Relaxed structures from a DFT study of interstitial O near the interface of SiO2 on the polar faces of GaN

They can include metastable forms and reference structures, such as a clean host or a free molecule. Learned potentials proposed many of the starting structures, and made any amorphous part.

A periodic cell (Ga158H12N150O147Si66, charge -1, net moment 1 μB), relaxed in HSE06:
533
Lattice="11.0371 11.4701 0 -11.9201 11.4701 0 0.483 -0.349 25.1699" pbc="T T T"
N -9.188 8.867 0.432
N 2.299 8.863 0.445
N -3.031 7.225 0.526
N -3.455 18.695 0.478
N -6.894 11.128 0.612
N 4.585 11.125 0.603
N -2.109 4.205 0.706
N 3.219 5.751 0.719
N 0.11 6.499 0.724
N -6.077 8.027 0.692
N 5.414 8.021 0.684
N -2.55 15.666 0.696
N -5.676 16.365 0.742
N 5.796 16.367 0.748
N 2.773 17.216 0.711
N -0.329 17.961 0.714
N -0.78 9.578 0.833
N -3.771 10.362 0.85
N 7.712 10.363 0.827
N 0.557 14.949 0.849
N -1.218 21.052 0.818
N -1.176 1.212 0.908
N 1.002 3.49 0.854
N -10.043 11.944 0.852
N 1.437 11.94 0.851
N -1.622 12.672 0.913
N -4.736 13.408 0.906
N 6.743 13.412 0.897
N -7.818 14.212 0.973
N 3.655 14.204 0.969
Ga -7.417 9.363 1.221
Ga 4.071 9.357 1.218
Ga -1.671 19.222 1.242
Ga -3.479 5.451 1.276
Ga 1.873 7.076 1.272
Ga -1.235 7.751 1.268
Ga -4.294 8.562 1.34
Ga 7.199 8.557 1.309
Ga -10.461 10.104 1.32
Ga 1.018 10.1 1.323
Ga -3.912 16.925 1.252
Ga 1.431 18.545 1.259
Ga -2.517 2.452 1.435
Ga 2.755 4.014 1.444
Ga -0.366 4.757 1.369
Ga 4.994 6.216 1.373
Ga -5.173 11.596 1.397
Ga 6.309 11.597 1.377
Ga -8.211 12.372 1.353
Ga 3.267 12.364 1.353
Ga -2.957 13.918 1.443
Ga 2.309 15.48 1.437
Ga -0.809 16.221 1.359
Ga 4.543 17.688 1.374
Ga 0.554 1.724 1.497
Ga -2.039 10.901 1.501
Ga 9.443 10.907 1.48
Ga 0.109 13.185 1.502
Ga -6.049 14.673 1.532
Ga 5.424 14.672 1.526
N -7.404 9.33 3.216
N 4.077 9.326 3.215
N -3.877 16.979 3.243
N 1.44 18.526 3.235
N -1.687 19.257 3.225
N -0.349 4.74 3.322
N -3.441 5.514 3.261
N 4.973 6.266 3.312
N 1.883 7.056 3.252
N -1.248 7.787 3.252
N -4.31 8.55 3.286
N 7.175 8.546 3.26
N 1.004 10.078 3.281
N 6.291 11.606 3.332
N -8.253 12.377 3.327
N 3.219 12.371 3.327
N -0.793 16.202 3.31
N 4.525 17.74 3.31
N 0.566 21.554 3.274
N 0.569 1.698 3.411
N 2.753 3.992 3.373
N -2.083 10.854 3.421
N 9.398 10.863 3.4
N -5.186 11.601 3.352
N 0.122 13.157 3.418
N -2.989 13.92 3.391
N 8.489 13.929 3.382
N -6.067 14.675 3.442
N 5.407 14.679 3.436
N 2.305 15.461 3.366
Ga 0.103 6.537 3.911
Ga -2.995 7.278 3.95
Ga -6.086 8.061 3.93
Ga 5.402 8.06 3.919
Ga -9.147 8.821 3.922
Ga 2.333 8.826 3.931
Ga -0.339 18.002 3.888
Ga -3.43 18.742 3.924
Ga -1.199 21.022 3.928
Ga -1.207 1.191 4.005
Ga 0.985 3.491 3.999
Ga -2.123 4.26 3.963
Ga -5.187 5.015 3.987
Ga 3.203 5.782 3.954
Ga -0.756 9.552 3.953
Ga -3.866 10.325 3.987
Ga 7.614 10.326 3.95
Ga -6.955 11.091 3.965
Ga 4.527 11.09 3.952
Ga -10.021 11.867 3.953
Ga 1.452 11.856 3.962
Ga -1.653 12.65 4.025
Ga -4.749 13.38 4.019
Ga 6.729 13.386 4.001
Ga -7.85 14.162 4.011
Ga 3.623 14.161 3.998
Ga 0.537 14.956 3.995
Ga -2.564 15.724 3.963
Ga -5.616 16.479 3.984
Ga 2.756 17.254 3.95
N -0.34 17.993 5.848
N 0.98 3.477 5.927
N -2.132 4.266 5.908
N 3.213 5.769 5.898
N 0.104 6.534 5.88
N -3.004 7.293 5.91
N -6.08 8.057 5.894
N 5.408 8.054 5.889
N 2.331 8.832 5.889
N -0.756 9.562 5.902
N -3.875 10.326 5.94
N 7.601 10.331 5.897
N -6.96 11.097 5.922
N 4.522 11.095 5.912
N -10.038 11.873 5.895
N 1.432 11.853 5.91
N 9.824 12.659 5.943
N 6.707 13.399 5.932
N 3.614 14.168 5.942
N 0.531 14.937 5.921
N -2.571 15.721 5.911
N -5.632 16.477 5.929
N 5.833 16.49 5.931
N 2.764 17.242 5.891
N -3.438 18.753 5.881
N 1.888 20.291 5.872
N -1.202 21.036 5.873
N -1.662 12.634 5.965
N -4.772 13.388 5.952
N -7.859 14.17 5.96
Ga -0.353 4.742 6.531
Ga 1.887 7.042 6.506
Ga -1.237 7.798 6.545
Ga 9.38 10.844 6.491
Ga 3.187 12.369 6.546
Ga -3.006 13.927 6.538
Ga 8.472 13.942 6.521
Ga 2.287 15.471 6.547
Ga -0.793 16.213 6.532
Ga 1.426 18.504 6.504
Ga -1.668 19.258 6.511
Ga 0.562 21.564 6.518
Ga 0.577 1.682 6.553
Ga 2.735 3.999 6.564
Ga -3.455 5.523 6.596
Ga 4.97 6.276 6.577
Ga -4.333 8.553 6.599
Ga 7.173 8.554 6.558
Ga -7.394 9.316 6.572
Ga 4.094 9.316 6.566
Ga 0.992 10.083 6.569
Ga -2.094 10.821 6.551
Ga -5.198 11.603 6.588
Ga 6.289 11.611 6.552
Ga -8.288 12.368 6.572
Ga 0.127 13.143 6.554
Ga -6.08 14.693 6.572
Ga 5.391 14.701 6.552
Ga -3.883 16.99 6.596
Ga 4.511 17.76 6.594
N 1.908 7.041 8.431
N 9.377 10.855 8.421
N 8.444 13.952 8.441
N 1.426 18.491 8.425
N 0.583 1.675 8.505
N 2.704 4.007 8.504
N -0.362 4.72 8.471
N 4.977 6.27 8.539
N -1.254 7.798 8.497
N 7.183 8.564 8.521
N -7.399 9.316 8.524
N 4.107 9.316 8.539
N 0.99 10.083 8.541
N -2.081 10.801 8.497
N -5.2 11.604 8.542
N 6.29 11.625 8.503
N -8.301 12.371 8.524
N 3.177 12.371 8.493
N 0.134 13.122 8.498
N -3.028 13.919 8.459
N -6.093 14.702 8.52
N 5.374 14.716 8.494
N 2.255 15.476 8.477
N -0.8 16.189 8.468
N -1.678 19.268 8.453
N 0.561 21.578 8.457
N -3.482 5.522 8.554
N -4.348 8.556 8.567
N -3.9 16.993 8.556
N 4.506 17.766 8.559
Ga 0.133 6.525 8.998
Ga -1.682 12.637 9.007
Ga 9.793 12.671 8.977
Ga -1.202 21.061 9.042
Ga -2.139 4.241 9.123
Ga 2.312 8.793 9.133
Ga 7.643 10.358 9.137
Ga 4.523 11.137 9.111
Ga -4.778 13.41 9.148
Ga 6.694 13.436 9.117
Ga -7.886 14.193 9.086
Ga 3.583 14.202 9.051
Ga -2.564 15.687 9.124
Ga -0.332 17.988 9.061
Ga 1.843 20.258 9.096
Ga 0.955 3.462 9.182
Ga 3.201 5.77 9.18
Ga -3.018 7.294 9.211
Ga 5.449 8.029 9.195
Ga -0.759 9.543 9.205
Ga -3.847 10.339 9.181
Ga -6.978 11.099 9.169
Ga -10.052 11.847 9.215
Ga 1.44 11.86 9.21
Ga 0.513 14.916 9.159
Ga 5.785 16.475 9.247
Ga 2.728 17.241 9.181
Ga -3.412 18.771 9.205
Ga -6.108 8.062 9.289
Ga -5.655 16.457 9.259
N 9.747 12.728 10.848
N 0.199 6.534 10.861
N -1.714 12.637 10.88
N 3.528 14.225 10.933
N -7.942 14.222 10.979
N -2.579 15.656 11.04
N -0.344 17.984 10.952
N 1.81 20.217 10.978
N -1.21 21.146 10.962
N -2.154 4.244 11.059
N 3.222 5.76 11.104
N 2.356 8.795 11.078
N -3.778 10.363 11.125
N 7.691 10.402 11.081
N -7.003 11.118 11.143
N 4.512 11.151 11.096
N -4.808 13.408 11.095
N 6.655 13.452 11.063
N 0.454 14.854 11.13
N 2.724 17.218 11.101
N 0.878 3.437 11.201
N -3.025 7.286 11.188
N 5.474 8.058 11.208
N -0.711 9.485 11.249
N -3.391 18.788 11.19
N -6.134 8.11 11.316
N -10.043 11.845 11.276
N 1.476 11.857 11.251
N -5.673 16.432 11.275
N 5.739 16.448 11.259
Ga 4.111 9.338 11.45
Ga -0.398 4.854 11.589
Ga 9.488 10.978 11.579
Ga 8.447 13.926 11.644
Ga -0.822 16.231 11.637
Ga -1.56 19.304 11.625
Ga 0.405 1.569 11.668
Ga -1.172 7.6 11.663
Ga -1.97 10.902 11.66
Ga -5.182 11.613 11.711
Ga 6.326 11.656 11.683
Ga -8.233 12.486 11.686
Ga 3.277 12.516 11.695
Ga -0.02 13.029 11.677
Ga -3.009 13.88 11.667
Ga 5.246 14.608 11.717
Ga 2.698 3.995 11.799
Ga -3.497 5.468 11.791
Ga 1.879 6.998 11.773
Ga -7.605 9.373 11.754
Ga -6.196 14.586 11.758
Ga 2.227 15.45 11.772
Ga -3.844 16.943 11.779
Ga 1.37 18.465 11.784
Ga 4.924 6.267 11.941
Ga -4.299 8.627 11.898
Ga 7.259 8.647 11.868
Ga 1.08 10.031 11.914
Ga 0.587 21.404 11.919
Ga 4.404 17.752 11.967
O -0.87 6.075 13.041
O -0.648 20.26 12.979
O -0.855 11.844 13.14
O 10.504 11.817 13.112
O -6.94 13.569 13.249
O 4.439 13.562 13.204
H 2.689 3.924 13.33
H 1.67 6.929 13.289
O -8.99 9.809 13.3
H 2.225 15.352 13.3
H 1.379 18.479 13.318
O 6.202 11.381 13.434
O -2.846 13.511 13.441
O 8.518 13.506 13.406
O -0.805 16.733 13.371
O -5.223 11.335 13.47
O -3.476 16.793 13.523
O -3.276 5.277 13.579
O -4.067 8.947 13.685
O 7.357 8.997 13.652
O 1.507 9.746 13.651
O 4.84 6.375 13.765
O 4.367 17.769 13.807
Si -1.856 5.584 14.247
Si -1.977 12.416 14.231
Si 9.396 12.423 14.202
Si -2.084 16.81 14.319
Si -4.312 10.387 14.385
Si 7.067 10.415 14.376
O -2.852 11.106 14.639
O 8.5 11.165 14.712
Si -6.819 13.919 14.845
Si 4.496 13.911 14.81
O -1.236 4.279 14.949
O 3.21 8.065 14.909
Si -8.763 9.514 14.908
Si 2.396 9.46 14.947
O -5.683 15.093 14.917
O 5.607 15.106 14.937
O 3.53 10.627 15.008
Si 4 6.668 15.108
O -8.1 8.073 15.096
O -7.734 10.697 15.217
Si 3.57 18.062 15.175
O 2.889 5.485 15.326
O -1.853 6.826 15.288
O 3.031 14.387 15.301
O -2.066 18.161 15.252
O -0.829 1.689 15.391
O -8.274 14.408 15.361
O -2.01 15.577 15.352
O 2.374 16.96 15.355
O -1.235 13.068 15.509
O 1.079 3.468 15.65
O 6.114 10.284 15.696
O 4.943 12.678 15.742
O -5.157 10.324 15.774
O -6.328 12.738 15.83
O 0.505 15.007 15.8
Si -0.495 3.198 15.888
Si 2.581 4.015 15.92
Si 2.039 15.493 15.947
O 1.035 21.082 15.948
Si 4.736 11.088 15.987
O -4.055 5.791 16.09
Si -6.498 11.155 16.122
Si -1.022 14.57 16.1
O -4.368 17.214 16.051
Si -4.996 15.716 16.243
Si 6.396 15.729 16.207
O 1.505 9.473 16.285
Si -3.191 18.309 16.39
O 4.891 6.782 16.499
Si -2.921 6.913 16.483
O -6.594 6.618 16.581
O 8.356 8.419 16.567
O -3.265 8.484 16.747
O 7.564 14.719 16.665
O -1.347 21.361 16.815
O -3.998 14.64 16.916
O -0.974 9.844 16.953
O -6.211 15.913 17.305
Si 0.172 21.07 17.317
O -1.03 3.309 17.431
Si 9.104 9.578 17.424
O 5.317 15.801 17.419
O 2.673 4.111 17.508
Si 0.522 9.548 17.534
O 4.27 10.803 17.509
O 2.304 15.55 17.519
Si -2.445 9.608 17.595
O -6.933 10.825 17.634
O 8.15 10.871 17.632
O -1.494 14.601 17.666
Si 5.373 5.942 17.821
O -2.284 6.423 17.887
O -3.323 10.95 17.856
Si 4.931 17.297 17.926
O -2.664 17.882 17.865
Si -2.556 3.144 18.005
O 0.257 19.656 18.147
Si -3.034 14.595 18.221
O -10.373 10.781 18.345
O 0.561 8.148 18.37
O 1 10.764 18.512
O 6.708 6.429 18.651
O 8.228 13.212 18.745
O -4.781 6.349 18.754
Si 2.849 4.867 18.899
O 4.151 5.835 18.874
Si 7.643 11.721 18.93
Si 2.371 16.312 18.918
O -2.479 20.586 18.946
Si 4.506 11.274 19.038
O 3.715 17.221 18.98
Si -3.684 17.44 19.047
O -3.004 4.285 19.077
Si -3.238 5.892 19.087
O -2.087 9.109 19.097
O 6.056 11.708 19.129
O -3.271 13.258 19.081
O 1.091 17.281 19.121
O 1.558 5.787 19.214
Si -6.89 11.286 19.171
Si -3.809 11.75 19.203
O -3.462 15.836 19.183
O -7.802 12.612 19.341
O 3.631 12.613 19.322
O -5.381 11.745 19.445
Si 0.625 18.786 19.481
Si 1.07 7.265 19.633
O 3.032 3.658 19.936
Si -10.616 11.318 19.871
O 4.111 10.023 20.022
Si 0.833 11.299 20.037
O 2.464 15.107 19.967
O 1.718 1.395 20.131
O -7.359 10.012 20.075
O 10.79 11.088 20.226
O 1.886 19.507 20.187
O 2.342 8.028 20.269
Si 9.537 10.076 20.252
O 8.244 11.033 20.274
O 1.252 12.844 20.254
Si -8.73 13.566 20.268
Si 2.722 13.554 20.29
Si -1.943 10.021 20.433
O -3.258 18.146 20.428
O -2.76 6.53 20.486
O -3.213 10.997 20.513
O -0.689 11.029 20.466
O -0.628 18.629 20.528
O -0.143 7.038 20.708
Si -8.578 9.355 20.922
O -9.757 10.459 20.934
Si 2.946 9.363 20.954
O 1.77 10.462 21.041
Si -2.063 18.862 21.246
Si -1.609 7.282 21.34
O -2.287 20.458 21.428
O -1.838 8.87 21.538
O -8.007 13.65 21.706
O 3.522 13.67 21.684
O -6.581 11.521 22.363
O 4.912 11.52 22.35
O -8.262 8.918 22.458
O 3.278 8.936 22.493
Si -7.102 12.955 22.827
Si 4.389 12.953 22.82
O -2.217 18.256 22.776
O -1.789 6.72 22.876
O -5.752 8.966 23.415
O 5.759 8.965 23.416
O 4.934 4.501 23.5
O 1.148 7.647 23.516
O 4.489 15.967 23.496
O -0.862 16.074 23.543
O 0.669 19.128 23.518
O -1.7 2.245 23.622
O -3.115 4.42 23.641
O -0.4 4.582 23.559
O 2.34 5.056 23.566
O 7.001 6.586 23.636
O -5.89 13.726 23.58
O -2.132 13.711 23.613
O 5.593 13.722 23.589
O -3.553 15.893 23.626
O 1.894 16.531 23.552
O 1.122 1.202 23.743
O -4.497 6.577 23.663
O 0.673 12.652 23.743
O 4.292 6.923 23.809
O -3.151 8.642 23.821
Si 2.305 8.705 23.79
O 8.356 8.658 23.781
Ga -5.88 10.704 23.796
O -1.578 10.661 23.839
Ga 5.606 10.702 23.786
O 9.914 10.677 23.831
O -4.138 11.226 23.823
O 7.348 11.235 23.805
O 3.839 18.393 23.808
Si 1.836 20.18 23.78
Ga 0.772 5.901 23.936
O -9.831 10.217 23.857
O 1.653 10.201 23.873
Ga 0.326 17.373 23.927
Si -3.36 18.543 23.896
Si -2.944 7.059 23.956
O -8.222 12.512 23.98
O 3.251 12.507 23.956
Si -2.129 15.247 24.043
Ga -5.312 15.485 23.964
Ga 6.162 15.486 23.971
Ga -0.623 0.914 24.107
Si -1.687 3.781 24.055
Si 3.787 5.398 24.094
Si -5.739 7.567 24.094
Si 5.756 7.563 24.085
Ga -1.072 12.37 24.11
Si 3.341 16.866 24.086
Si 8.45 10.182 24.23
Si -3.04 10.172 24.255
Si 1.868 11.748 24.265
Si -9.612 11.758 24.268
H 1.496 3.09 25.002
H -0.354 9.348 24.989
H 7.195 13.033 25.043
H 1.051 14.54 24.998
H -0.788 20.826 24.974
H -4.284 13.023 25.053
H -7.253 13.886 25.13
H 4.219 13.875 25.125
